[transition-state theory with Eckart tunneling on PW6B95-D3(BJ)//ωB97X-D3(BJ)] the gas-phase ligand exchange Ni(CH2CHCH2)Cp + SiH2I2 → NiCpI + SiH2ICH2CHCH2 (remark: not checked against measurements; needs a change of spin, so may be far slower; another path, which needs no crossing of spins, may set the rate): base-10 logarithm of the bimolecular rate constant in cm³ molecule⁻¹ s⁻¹ for the triplet path at 100 °C in the high-pressure limit = -24.6, base-10 logarithm of the bimolecular rate constant in cm³ molecule⁻¹ s⁻¹ for the triplet path at 200 °C in the high-pressure limit = -22.5, base-10 logarithm of the bimolecular rate constant in cm³ molecule⁻¹ s⁻¹ for the triplet path at 300 °C in the high-pressure limit = -21.1, base-10 logarithm of the bimolecular rate constant in cm³ molecule⁻¹ s⁻¹ for the triplet path at 400 °C in the high-pressure limit = -20.1